First-principles data

Q: What does HSE06 ΔSCF on r2SCAN geometries give for the C–La complex (C_Al–La_Al) in sapphire (Al2O3) (charge -1, atom: C with 2 O at 1.36 to 1.38 Å and 1 La at 2.93 Å, part of the defect) (remark: such values missed their lab check)?
A: The C 1s XPS chemical shift vs. C on the Al site (q = +1) is -4.95 eV.

Task: estimate the HSE06 ΔSCF on r2SCAN+rVV10 geometries result for a C atom (bonded to O and 3 C) of intact adsorbed tBuOH on amorphous HfO2 with a surface OH density of 6.7 nm⁻² (coverage 0.84 × 10¹⁴ cm⁻²) (remark: not checked against measurements; one small patch, and a learned potential made the glass).
Answer: core-level C 1s binding-energy shift (relative to C bonded to O and 3 C in gaseous tBuOH) -0.28 eV

Q: What does r2SCAN ΔSCF on r2SCAN+rVV10 geometries give for a C atom (in C6H16HfN2; bonded to 3 H and N; C-N 1.47 Å) of reacted Hf(NEtMe)4 (split into C6H16HfN2 (on O and Si) and 2 × C3H8N (on Si)) on dried a-SiO2 slab with a free OH coverage of 1.4 nm⁻² and strained Si exposed at the surface (coverage 0.69 × 10¹⁴ cm⁻²) (remark: not checked against measurements; one small patch, and a learned potential made the glass; the surface is metastable, as it has a lower form; other products may be lower)?
A: The core-level shift of C 1s, referenced to C bonded to 3 H and N in isolated Hf(NEtMe)4, mean of 4 such atoms is -0.17 eV, the initial-state contribution to the C 1s core-level binding-energy shift relative to C bonded to 3 H and N in gaseous Hf(NEtMe)4, averaged over 4 such atoms is 0.51 eV and the final-state effect on the carbon 1s binding-energy shift relative to carbon bonded to 3 H and N in gas-phase Hf(NEtMe)4, averaged over 4 such sites is -0.68 eV.

Task: estimate the HSE06 ΔSCF on r2SCAN+rVV10 geometries result for a C atom (bonded to 2 H, C and Al, and to Zr of the surface) of intact adsorbed AlEt3 on clean monoclinic ZrO2(-111) slab (coverage 0.75 × 10¹⁴ cm⁻²) (remark: not checked against measurements).
Answer: C 1s CLS (ref. C bonded to 2 H, C and Al in AlEt3 gas) -0.75 eV

Task: estimate the r2SCAN ΔSCF on r2SCAN+rVV10 geometries result for a C atom (bonded to H and 2 C; one of 3 alike) of intact adsorbed pyridine on (111)-oriented CoSi2 with a bare surface ending in the atomic planes Si, Co, Si (coverage 0.91 × 10¹⁴ cm⁻²) (remark: not checked against measurements).
Answer: core-level C 1s binding-energy shift (relative to C bonded to H and 2 C in gaseous pyridine, a mean over 3 such atoms, after adding the adsorbate-free surface's work function) -0.50 eV, initial-state part of the C 1s shift (relative to C bonded to H and 2 C in gaseous pyridine, a mean over 3 such atoms, after adding the adsorbate-free surface's work function) 2.07 eV and final-state (screening) part of the C 1s shift (relative to C bonded to H and 2 C in gaseous pyridine, a mean over 3 such atoms, after adding the adsorbate-free surface's work function) -2.57 eV

Task: estimate the r2SCAN ΔSCF on r2SCAN+rVV10 geometries result for a C atom (bonded to 3 H and N; one of 2 alike) of intact adsorbed SiMe3(NMe2) on bare hexagonal La2O3(0001) (coverage 0.83 per nm²) (remark: not checked against measurements; a little less sure, as it converged slowly).
Answer: E_B(C 1s) − E_B(C 1s of C bonded to 3 H and one N in SiMe3(NMe2) gas) -0.69 eV and final-state contribution to the C 1s core-level shift relative to C bonded to 3 H and N in gas-phase SiMe3(NMe2) -1.18 eV

Q: What does r2SCAN ΔSCF on r2SCAN+rVV10 geometries give for a C atom (bonded to 3 H and Si; one of 2 alike) of intact adsorbed SiMe2(NMe2)2 on bare, unpassivated (101) surface of the anatase polymorph of TiO2 (coverage 0.86 × 10¹⁴ cm⁻²) (remark: not checked against measurements)?
A: The C 1s core-electron binding energy shift (ΔCEBE) from C with 3 H and one Si as bonded neighbors in an isolated Me2Si(NMe2)2 molecule is 0.23 eV, the initial-state contribution to ΔE_B(C 1s), referenced to the C site with one Si and 3 H neighbors in Si(CH3)2[N(CH3)2]2(g) is 1.35 eV and the core-hole screening component of the C 1s XPS chemical shift (relative to C with 3 H and one Si as bonded neighbors in SiMe2(NMe2)2 vapor) is -1.12 eV.

Task: estimate the r2SCAN ΔSCF result for Cu incorporated on the Si sublattice (Cu_Si) in 4H-SiC (4H polytype, charge -3, on the Si site with 4 C at 1.89 to 1.90 Å, atom: C with 3 Si at 1.80 Å and 1 Cu at 2.04 Å, 2.0 Å from the defect) (remark: such values missed their lab check).
Answer: C 1s XPS chemical shift vs. the equivalent site in the defect-free crystal -2.41 eV, ΔE_B(C 1s) relative to the perfect-crystal C site average -2.38 eV, C 1s initial-state CLS vs. the equivalent site in defect-free bulk -2.31 eV and final-state contribution to the C 1s core-level shift relative to the same site in the perfect crystal -0.10 eV

Q: What does HSE06 ΔSCF on r2SCAN+rVV10 geometries give for a C atom (in C3H9Si; bonded to 3 H and Si; one of 3 alike) of the adsorbed product of the step O-H* + SiMe3(NMe2) → O-SiMe3* + HNMe2 on β-Si3N4 (0001) with surface densities of 6.0 nm⁻² for OH and 6.0 nm⁻² for NH (coverage 0.67 × 10¹⁴ cm⁻²) (remark: not checked against measurements; the surface is metastable, as it has a lower form; the product may have lower forms)?
A: The E_B(C 1s) − E_B(C 1s of C bonded to 3 H and one Si in SiMe3(NMe2) gas) is -0.01 eV.

Q: What does r2SCAN ΔSCF on HSE06 geometries give for a C atom (bonded to 1 H at 1.10 Å and 3 Si at 1.86 to 1.87 Å; bonded to the added H; 1.1 Å into the 4H-SiC from the interface) at interstitial H (charge 0; spin moment 1 μB; 0.1 Å into the 4H-SiC from the interface) in a stack of SiO2-covered 4H-SiC(1-100) (remark: atoms' shifts narrowly missed their lab check; one small model of the interface; the mean of any spin-split line)?
A: The C 1s XPS peak shift toward higher binding energy relative to the mean line inside defect-free 4H-SiC is 0.13 eV.

Task: estimate the PBEsol ΔSCF on r2SCAN+rVV10 geometries result for a C atom (bonded to 3 H and C; one of 2 alike) of intact adsorbed iPrOH on bare Cu(100) slab (coverage 0.99 × 10¹⁴ cm⁻²) (remark: not checked against measurements; the hole is probably overscreened in this small cell).
Answer: core-level C 1s binding-energy shift (relative to C bonded to 3 H and C in gaseous iPrOH, a mean over 2 such atoms, after adding the adsorbate-free surface's work function) -0.46 eV

Task: estimate the RPBE ΔSCF on r2SCAN+rVV10 geometries result for a C atom (bonded to 3 H and C; one of 2 alike) of intact adsorbed HNEt2 on Ru(0001), with a quarter layer of O in hcp hollows (2×2) (coverage 0.99 per nm²) (remark: not checked against measurements; the hole is probably overscreened in this small cell).
Answer: core-level C 1s binding-energy shift (relative to C bonded to 3 H and C in gaseous HNEt2, after adding the adsorbate-free surface's work function) -0.80 eV

Task: estimate the r2SCAN ΔSCF on r2SCAN+rVV10 geometries result for a C atom (in C2H5Zn; bonded to 2 H, C and Zn) of reacted ZnEt2 (split into C2H5ClZn (with Cl from the slab, on Cl) and C2H5 (on Ge)) on Si0.5Ge0.5(100)-(2×1) with the dangling bond of every dimer atom saturated by one Cl (coverage 0.82 × 10¹⁴ cm⁻²) (remark: not checked against measurements; one random arrangement of the alloy; other products may be lower).
Answer: C 1s binding energy shift referenced to C bonded to 2 H, C and Zn in gaseous diethylzinc -0.19 eV, C 1s core-level binding energy shift, initial-state term, relative to C bonded to 2 H, C and Zn in diethylzinc vapor 1.19 eV and final-state (screening) part of the C 1s shift (relative to C bonded to 2 H, C and Zn in gaseous ZnEt2) -1.38 eV

Task: estimate the HSE06 ΔSCF on r2SCAN+rVV10 geometries result for a C atom (in C5H14NOSn; bonded to 3 H and C; one of 2 alike) of the adsorbed product of the step O-Sn(iPr)(NMe2)2* + H2O → O-Sn(iPr)(NMe2)(OH)* + HNMe2 (earlier: Sn(iPr)(NMe2)3 binds at O-H and loses NMe2 as HNMe2) on hydroxylated wurtzite ZnO(0001), with 5.6 bridging OH per nm² (coverage 0.92 per nm²) (remark: not checked against measurements; the slab has an unscreened polarization field; the product may have lower forms).
Answer: core-level C 1s binding-energy shift (relative to C bonded to 3 H and C in gaseous Sn(iPr)(NMe2)3) -2.24 eV

Task: estimate the PBEsol ΔSCF on r2SCAN+rVV10 geometries result for a C atom (in C2H6N; bonded to 3 H and N; one of 2 alike) of reacted W(NtBu)2(NMe2)2 (split into C10H24N3W (on Mo) and C2H6N (on Mo)) on bare Mo(110) slab (coverage 0.65 × 10¹⁴ cm⁻²) (remark: not checked against measurements; other products may be lower).
Answer: core-level C 1s binding-energy shift (relative to C bonded to 3 H and N in gaseous W(NtBu)2(NMe2)2, after adding the adsorbate-free surface's work function) -0.70 eV

Task: estimate the PBEsol ΔSCF on r2SCAN+rVV10 geometries result for a C atom (in C4H8O; bonded to 2 H and 2 C; one of 2 alike) of reacted butanal (turned into C4H9O2 (with OH from the slab, on Ti)) on O/TiN(111) (1 ML in bulk-continuation N sites, 1/3 of the O present as OH) (coverage 1.08 × 10¹⁴ cm⁻²) (remark: not checked against measurements; an idealized termination; other products may be lower; the hole is probably overscreened in this small cell).
Answer: core-level C 1s binding-energy shift (relative to C bonded to 2 H and 2 C in gaseous butanal, a mean over 2 such atoms, after adding the adsorbate-free surface's work function) -2.45 eV